Simulation summary

At the LAK level, tetragonal ordered Sn0.5Ge0.5S (P4/mmm, #123) (remark: doubtful: it includes the strain energy of another functional's geometry) shows a ΔHf of -0.12 eV per atom.
At the HSE06@PBE level, monoclinic ordered SnS0.5Se1.5 (C2/m, #12) shows a calculated E_gap of 1.14 eV.
At the Stillinger-Weber (force field) level, CdZn3SeTe3 (Pmm2) shows a lowest ω_opt(Γ) (< 0 if imaginary) of 60.82 cm-1.
At the r²SCAN level, orthorhombic ReTiMo2Te8 (Pmm2, #25) shows a net spin moment of 0.06 Bohr magnetons per atom.